Ag<sub>7</sub>Co [Fmmm, No. 69] / HSE06 / magnetic moment per atom: 0.25 μ_B/atom
LiCdBO3 [P-1], (001) surface, 16.5 Å film / HSE06 / calculated lowest direct band-gap energy E<sub>dir</sub>: 4.507 eV
AgGaSe<sub>3</sub>Zn [Cm, No. 8] / SevenNet-0 (machine-learned potential) / atomic volume: 25.2 A^3/atom
Au<sub>2</sub>BaSi(110) surface [I4<sub>1</sub>/amd, No. 141], film 5.6 angstroms in thickness / PBEsol / work function Φ: 3.82 eV
N<sub>4</sub>OSr<sub>8</sub>(001) surface [F-43m, No. 216], film 10.8 angstroms in thickness / PBEsol / surface energy per unit area: 0.45 J/m^2
AuNb<sub>3</sub>(110) surface [P4/mmm, No. 123], film 4.8 angstroms in thickness / r²SCAN+SOC (remark: doubtful: it includes the strain energy of another functional's geometry) / surface energy per unit area: 1.96 J/m^2
HfO<sub>6</sub>PtSr<sub>2</sub> [C2/m, No. 12], neutral oxygen monovacancy (4-fold site), pure-element reservoirs, 30-atom supercell / r²SCAN+D3(BJ) / ΔE<sub>f</sub>: 3.59 eV
Al<sub>5</sub>GaSb<sub>6</sub> [R3, No. 146], neutral aluminum monovacancy (site 1 of 3), pure-element reservoirs, 48-atom supercell / r²SCAN+D3(BJ)+SOC (remark: doubtful: it includes the strain energy of another functional's geometry) / ΔE<sub>f</sub>: 2.98 eV
B5As3Sb2 [C2] / PBEsol / K<sub>0</sub>: 124 GPa
AlCo<sub>3</sub>NbNi<sub>3</sub> [Amm2, No. 38], neutral cobalt monovacancy (site 2 of 2), pure-element reservoirs, 32-atom supercell / r²SCAN (remark: doubtful: it includes the strain energy of another functional's geometry) / ΔE<sub>f</sub>: 1.36 eV
GaIn<sub>3</sub>SSe<sub>3</sub>, neutral sulfur-on-indium antisite defect (next to 1 Ga and 3 Se) in a sheet, cell size N<sub>atoms</sub> = 32 / r²SCAN+D3(BJ)-ATM / total magnetic moment per cell: 1 μ_B / maximum spin magnetic moment on a single atom: 0.496 μ_B
Mg4PtSi2 [R-3m], (11-20) surface, 4.4 Å film / HSE06 / calculated VBM–CBM gap: 0.00 eV
Ba4Bi2O [I4mm], (100) surface, 5.2 Å film / HSE06 (remark: doubtful: the cells may differ in a second way, such as a distortion that only some of them made, so their differences needn't come from the stated change) / calculated lowest direct band-gap energy E<sub>dir</sub>: 0.946 eV
Al<sub>2</sub>CaO<sub>4</sub> [P2<sub>1</sub>/m, No. 11] / BLYP / calculated VBM–CBM gap: 5.21 eV
BeHgZn3Te5 [#44], (100)-oriented surface, 6.4 Å thick / HSE06 / conduction band minimum below the vacuum level: 3.60 eV
CaLa<sub>2</sub>Zn<sub>3</sub> [P4/mmm, No. 123] / PET-OMat-S (machine-learned potential) / elastic stiffness c44: 27.06 GPa / ν<sub>H</sub>: 0.266 / polycrystalline longitudinal sound velocity: 3.551 km/s / speed of sound (shear waves, polycrystal): 2.005 km/s / Debye temperature from elastic wave velocities: 223.4 K
CrN<sub>4</sub>Ti<sub>2</sub>Zr [P4/mmm, No. 123], tin-on-zirconium substitution, 1 out of 4 / r²SCAN / N(E) within ~0.4 eV of E<sub>F</sub>: 0.393 states/eV per atom / spin polarisation near the Fermi level: 0.55 % / maximum spin magnetic moment on a single atom: 2.741 μ_B
AuPdTi<sub>6</sub> [Pm-3, No. 200], lithium-on-palladium substitution, 1 out of 4 / PBEsol / N(E) within ~0.4 eV of E<sub>F</sub>: 1.226 states/eV per atom
InBNP [Cm], (010) surface, 7.5 Å film / vdW-DF2 / conduction band minimum below the vacuum level: 4.55 eV
CoS<sub>2</sub>Ti<sub>6</sub> [P31m, No. 157], neutral sulfur monovacancy, pure-element reservoirs, 27-atom supercell / r²SCAN / ΔE<sub>f</sub>: 5.16 eV
ordered Mg<sub>0.2</sub>Zn<sub>0.8</sub>Zr(101) surface [P4/mmm, No. 123], film 6.5 angstroms in thickness / r²SCAN+SOC (remark: doubtful: it includes the strain energy of another functional's geometry) / surface energy per unit area: 1.78 J/m^2
Ag<sub>8</sub>LaTe<sub>6</sub>(10-11) surface [R-3, No. 148], film 12.6 angstroms in thickness / MACE-MPA-0 (machine-learned potential) / surface energy per unit area: 0.17 J/m^2
Mg<sub>2</sub>RhSr(001) surface [Cmcm, No. 63], film 4.0 angstroms in thickness / r²SCAN / N(E) within ~0.2 eV of E<sub>F</sub>: 0.457 states/eV per atom
Al<sub>3</sub>Ir [Cmcm, No. 63] / r²SCAN / unit-cell edge length a: 2.989 angstrom / b-axis length: 9.473 angstrom / unit-cell edge length c: 8.423 angstrom / ρ<sub>calc</sub>: 7.609 g/cc / average nearest-neighbor distance ⟨d<sub>NN</sub>⟩: 2.571 angstrom / closest atom–atom distance: 2.567 angstrom
BGe<sub>3</sub>Nb<sub>5</sub> [P6<sub>3</sub>/mcm, No. 193] / r²SCAN / N(E) within ~0.4 eV of E<sub>F</sub>: 0.462 states/eV per atom
Sc<sub>2</sub>Te<sub>3</sub>(11-20) surface [R-3, No. 148], film 10.6 angstroms in thickness / HSE06 / calculated VBM–CBM gap: 1.30 eV
Ca<sub>2</sub>CdO<sub>3</sub>(10-10) surface [P-3m1, No. 164], film 8.8 angstroms in thickness / LDA (remark: doubtful: it includes the strain energy of another functional's geometry) / surface energy per unit area: 2.05 J/m^2
MnNb<sub>2</sub>S<sub>4</sub>Se<sub>2</sub> [P3m1, No. 156], hafnium-on-niobium substitution (site 2 of 2), 1 out of 8 / HSE06 (remark: not the ground state) / total magnetic moment per cell: 18.43 μ_B / maximum spin magnetic moment on a single atom: 3.814 μ_B
ordered Hf<sub>0.625</sub>Zr<sub>0.375</sub>C [P3m1, No. 156], neutral zirconium monovacancy (site 2 of 3), cell size N<sub>atoms</sub> = 48 / MS-PBEl / N(E) within ~0.4 eV of E<sub>F</sub>: 0.242 states/eV per atom
CuGe<sub>2</sub>Pt<sub>3</sub>Sc<sub>3</sub>(10-10) surface [P-62m, No. 189], film 11.4 angstroms in thickness / PET-MAD-S 1.6 (machine-learned potential) / surface energy per unit area: 1.85 J/m^2
La2NBi [P4/nmm], (100) surface, 4.8 Å film / r²SCAN / surface energy per unit area: 0.74 J/m^2
IrLa<sub>6</sub>Sn<sub>2</sub>(10-10) surface [P-62m, No. 189], film 22.0 angstroms in thickness / r²SCAN+SOC / N(E) within ~0.2 eV of E<sub>F</sub>: 0.995 states/eV per atom